When ReFeCo (P3m1) is calculated with r²SCAN (remark: doubtful), the single-crystal elastic constant C11 is 303.3 GPa, the single-crystal elastic constant C12 is 293.9 GPa, the single-crystal elastic constant C13 is 132.8 GPa, the single-crystal elastic constant C33 is 342.3 GPa and the single-crystal elastic constant C44 is -50.98 GPa.
We ran HSE on Br2ClIn2Na (I4/mmm, no. 139) (remark: doubtful: the cell is unstable against strain in DFT) and found that its single-crystal elastic constant C11 is 22.38 GPa, its single-crystal elastic constant C12 is 14.73 GPa, its single-crystal elastic constant C13 is 4.73 GPa, its single-crystal elastic constant C33 is 13.88 GPa and its single-crystal elastic constant C44 is -0.95 GPa.
When KHBr2 (P63/mmc) is calculated with PET-OMat-S+D3(BJ) (machine-learned potential), the single-crystal elastic constant C11 is 11.99 GPa, the single-crystal elastic constant C12 is 8.47 GPa, the single-crystal elastic constant C13 is 10.37 GPa, the single-crystal elastic constant C33 is 22.53 GPa and the single-crystal elastic constant C44 is 0.15 GPa.
When SbGa4As5 (R3m) is calculated with PET-OMat-S (machine-learned potential), the single-crystal elastic constant C11 is 74.57 GPa, the single-crystal elastic constant C12 is 43.28 GPa, the single-crystal elastic constant C13 is 26.09 GPa, the single-crystal elastic constant C33 is 90.36 GPa and the single-crystal elastic constant C44 is -74.04 GPa.
When CdCu2O4 (I41/amd, no. 141) is calculated with GGA-PBEsol, the single-crystal elastic constant C11 is 175.4 GPa, the single-crystal elastic constant C12 is 38.44 GPa, the single-crystal elastic constant C13 is 36.05 GPa, the single-crystal elastic constant C33 is 58.84 GPa and the single-crystal elastic constant C44 is 17.19 GPa.
When NaLi3O2 (P-4m2) is calculated with PET-MAD-S 1.6+D3(BJ) (machine-learned potential) (remark: doubtful: the cell is unstable against strain in DFT), the single-crystal elastic constant C11 is 138.6 GPa, the single-crystal elastic constant C12 is 70.64 GPa, the single-crystal elastic constant C13 is 24.52 GPa, the single-crystal elastic constant C33 is 187.8 GPa and the single-crystal elastic constant C44 is -35.68 GPa.
We ran PET-MAD-S 1.6 (machine-learned potential) on PtZn2Ga (P4/mmm) and found that its single-crystal elastic constant C11 is 113.8 GPa, its single-crystal elastic constant C12 is 117.5 GPa, its single-crystal elastic constant C13 is 100.8 GPa, its single-crystal elastic constant C33 is 257.1 GPa and its single-crystal elastic constant C44 is 71.56 GPa.
We ran GGA-PBEsol on Br6GaRb2Sc (R-3, no. 148) (remark: doubtful: the cell is unstable against strain in DFT) and found that its single-crystal elastic constant C11 is 23.03 GPa, its single-crystal elastic constant C12 is 23.42 GPa, its single-crystal elastic constant C13 is 13.56 GPa, its single-crystal elastic constant C33 is 20.24 GPa and its single-crystal elastic constant C44 is -14.88 GPa.